First-principles data

Q: What does HISS give for a P-on-Si substitution (PSi) in zircon-type ZrSiO₄ (overall spin moment 0 μB when the defect charge is +1, 1 μB when it is 0) (remark: one charge is never the lowest (negative U); the carrier changes its orbital on the way; such barriers missed their lab check, and real ones can be far lower)?
A: The non-radiative electron-capture barrier by Marcus theory, starting from charge state +1 is 0.00 eV.

Q: What does r²SCAN give for the Ni interstitial (Niᵢ) in monoclinic hafnia (overall spin moment 1 μB when the defect charge is +1, 0 μB when it is 0) (remark: a lower electronic state was found; other motions may carry the capture; one vibration describes it poorly; the host also self-traps holes; such barriers missed their lab check, and real ones can be far lower)?
A: The Marcus barrier for hole capture in charge state 0 is 0.38 eV.

Q: What does HISS give for the C–H complex (C_O–Hᵢ) in ordered Hf₀.₅Zr₀.₅O₂ (Pc) (2Hf+2Zr-coordinated O site (mean 2.19 Å), net spin polarization 1 μB in the 0 charge state and 0 μB in the -1 charge state, 0 state taken in its metastable configuration) (remark: one charge is never the lowest (negative U); the host also self-traps holes; such barriers missed their lab check, and real ones can be far lower)?
A: The Marcus barrier for hole capture in charge state -1 is 0.87 eV.

Task: estimate the r²SCAN result for the S–Se complex (SSi–SeSi) in diamond cubic silicon (overall spin moment 1 μB when the defect charge is +1, 0 μB when it is 0) (remark: depends on the cell's size; such barriers missed their lab check, and real ones can be far lower).
Answer: non-radiative electron-capture barrier by Marcus theory, starting from charge state +1 0.17 eV

Task: estimate the DD-r²SCAN result for a Mn-on-Ti substitution (MnTi) in anatase titania (overall spin moment 2 μB when the defect charge is +1, 3 μB when it is 0) (remark: the same atoms are lower as another defect; the spin is unsure; may be a broken-symmetry spin state; from an extrapolated curve; such barriers missed their lab check, and real ones can be far lower).
Answer: non-radiative electron-capture barrier by Marcus theory, starting from charge state +1 0.61 eV

Q: What does r²SCAN give for a Na-on-Ga substitution (NaGa) in β-gallium(III) oxide (Ga site in a shell of 6 O, mean radius 2.00 Å, charge states -1 and -2 with net moments of 1 μB and 0 μB respectively) (remark: the host also self-traps holes; such barriers missed their lab check, and real ones can be far lower)?
A: The Marcus barrier for hole capture in charge state -2 is 0.03 eV.

Q: What does r²SCAN give for a Ga monovacancy (VGa) in zinc-blende gallium(III) phosphide (F4̄3m) (overall spin moment 3 μB when the defect charge is 0, 2 μB when it is -1) (remark: the spin is unsure; the carrier changes its orbital on the way; such barriers missed their lab check, and real ones can be far lower)?
A: The non-radiative electron-capture barrier by Marcus theory, starting from charge state 0 is 2.23 eV and the Marcus barrier for hole capture in charge state -1 is 0.01 eV.

Task: estimate the HISS result for an O self-interstitial (Oᵢ) in MgO (magnesia) (Fm3̄m) (overall spin moment 0 μB when the defect charge is 0, 1 μB when it is -1) (remark: a lower electronic state was found; one charge is never the lowest (negative U); from an extrapolated curve; such barriers missed their lab check, and real ones can be far lower).
Answer: non-radiative electron-capture barrier by Marcus theory, starting from charge state 0 0.28 eV and Marcus barrier for hole capture in charge state -1 0.22 eV